Calculated properties

| formula | space group | case | theory | remark | result |
|---|---|---|---|---|---|
| ZrAuIn | F-43m, no. 216 | excess electron self-trapped as a small polaron | r2SCAN meta-GGA | no self-trapped carrier was found | self-trapping energy E_ST 0.00 eV |
| parawollastonite (CaSiO₃) | - | excess electron self-trapped as a small polaron | r2SCAN meta-GGA | no self-trapped carrier was found | self-trapping energy E_ST 0.00 eV |
| C₅H₅AgClN₃O₃ | P2₁2₁2, no. 18 | excess electron self-trapped as a small polaron | r²SCAN+rVV10 | the carrier may be free | self-trapping energy E_ST 0.26 eV; E_c − E_t 0.68 eV; lattice distortion energy 0.42 eV |
| InAl₂P₃ | Cc, no. 9 | excess electron self-trapped as a small polaron | r2SCAN meta-GGA | no self-trapped carrier was found | self-trapping energy E_ST 0.00 eV |
| Ba₇Zr(BO₃)₆ | R-3, no. 148 | self-localized hole | r2SCAN meta-GGA | - | self-trapping energy E_ST 0.95 eV; level position above the VBM 2.29 eV; lattice distortion energy 1.34 eV |
| Ba3Sc(CO3)F7 | Cmcm | self-trapped electron | r2SCAN meta-GGA | - | self-trapping energy E_ST 1.53 eV; E_c − E_t 3.27 eV; lattice distortion energy 1.74 eV |
| rhombohedral LaAlO₃ | - | self-localized hole | r2SCAN meta-GGA | - | self-trapping energy E_ST 0.33 eV; level position above the VBM 1.15 eV; lattice distortion energy 0.82 eV |
| SbAsTeSe₂ | R3m, no. 160 | self-localized hole | r²SCAN+rVV10 | no self-trapped carrier was found | self-trapping energy E_ST 0.00 eV |
| C₉H₇NO₄Zn | C2/c, no. 15 | self-localized hole | r²SCAN+rVV10 | - | self-trapping energy E_ST 0.59 eV; level position above the VBM 1.54 eV; lattice distortion energy 0.95 eV; barrier height for site-to-site hopping 0.14 eV |
| Ag2BeSiS4 | I-4 | self-trapped hole | r2SCAN meta-GGA | no self-trapped carrier was found | self-trapping energy E_ST 0.00 eV |
| Bi₄V₂O₁₁ | P-1, no. 2 | excess electron self-trapped as a small polaron | r2SCAN meta-GGA | - | self-trapping energy E_ST 0.38 eV; E_c − E_t 1.10 eV; lattice distortion energy 0.72 eV |
| CaGa2S4 | Fddd | self-trapped hole | r2SCAN meta-GGA | - | self-trapping energy E_ST 0.09 eV; level position above the VBM 0.79 eV; lattice distortion energy 0.70 eV |
| ordered In₀.₈₇₅Al₀.₁₂₅P | F-43m, no. 216 | self-localized hole | r²SCAN+rVV10 | no self-trapped carrier was found | self-trapping energy E_ST 0.00 eV |
| In3GaO6 | R-3 | self-trapped electron | r2SCAN meta-GGA | no self-trapped carrier was found | self-trapping energy E_ST 0.00 eV |
| CdSiAsP | I2₁2₁2₁, no. 24 | self-localized hole | r2SCAN meta-GGA | no self-trapped carrier was found | self-trapping energy E_ST 0.00 eV |
| SrMg2As2 | P-3m1 | self-trapped hole | r²SCAN+rVV10 | no self-trapped carrier was found | self-trapping energy E_ST 0.00 eV |
| Ca₃AlP₃ | Pnma, no. 62 | self-localized hole | r2SCAN meta-GGA | no self-trapped carrier was found | self-trapping energy E_ST 0.00 eV |
| Ba₂GeSb₄S₁₀ | P4₂/mbc, no. 135 | excess electron self-trapped as a small polaron | r²SCAN+rVV10 | - | self-trapping energy E_ST 0.22 eV; E_c − E_t 0.92 eV; lattice distortion energy 0.70 eV |
| Pr4Ga2O9 | P21/c | self-trapped hole | r2SCAN meta-GGA | - | self-trapping energy E_ST 0.74 eV; level position above the VBM 2.00 eV; lattice distortion energy 1.26 eV |
| KCuS | Pnma, no. 62 | excess electron self-trapped as a small polaron | r²SCAN+rVV10 | no self-trapped carrier was found | self-trapping energy E_ST 0.00 eV |
| AuAsO₄ | C2/c, no. 15 | excess electron self-trapped as a small polaron | r2SCAN meta-GGA | - | self-trapping energy E_ST 0.61 eV; E_c − E_t 1.40 eV; lattice distortion energy 0.79 eV; barrier height for site-to-site hopping 0.26 eV |
| Sr₃Ge₂B₆O₁₆ | P-1, no. 2 | excess electron self-trapped as a small polaron | r2SCAN meta-GGA | - | self-trapping energy E_ST 1.33 eV; E_c − E_t 3.70 eV; lattice distortion energy 2.37 eV; barrier height for site-to-site hopping 0.99 eV |
| β-FeSi₂ | - | excess electron self-trapped as a small polaron | r2SCAN meta-GGA | no self-trapped carrier was found | self-trapping energy E_ST 0.00 eV |
| AgGaTeSe | Cc, no. 9 | excess electron self-trapped as a small polaron | r²SCAN+rVV10 | no self-trapped carrier was found | self-trapping energy E_ST 0.00 eV |
| Mg2Te2O7 | Cm | self-trapped electron | r2SCAN meta-GGA | - | self-trapping energy E_ST 1.12 eV; E_c − E_t 2.73 eV; lattice distortion energy 1.61 eV |
| BiO(IO₃) | Pca2₁, no. 29 | excess electron self-trapped as a small polaron | r²SCAN+rVV10 | - | self-trapping energy E_ST 0.24 eV; E_c − E_t 2.13 eV; lattice distortion energy 1.89 eV |
| MgZnSe2 | I-42d | self-trapped electron | r²SCAN+rVV10 | no self-trapped carrier was found | self-trapping energy E_ST 0.00 eV |
| Ba₄TiSb₄ | P4₂/nmc, no. 137 | excess electron self-trapped as a small polaron | r²SCAN+rVV10 | no self-trapped carrier was found | self-trapping energy E_ST 0.00 eV |
| HgZn₂Te₃ | Cc, no. 9 | self-localized hole | r²SCAN+rVV10 | no self-trapped carrier was found | self-trapping energy E_ST 0.00 eV |
| YAlO3 | Pnma | self-trapped electron | r2SCAN meta-GGA | - | self-trapping energy E_ST 0.43 eV; E_c − E_t 1.48 eV; lattice distortion energy 1.05 eV; barrier height for site-to-site hopping 0.07 eV |
| Ag₁₀Si₄O₁₃ | P-1, no. 2 | self-localized hole | r2SCAN meta-GGA | - | self-trapping energy E_ST 0.35 eV; level position above the VBM 0.88 eV; lattice distortion energy 0.53 eV |
| Ca5P8 | C2/m | self-trapped hole | r2SCAN meta-GGA | no self-trapped carrier was found | self-trapping energy E_ST 0.00 eV |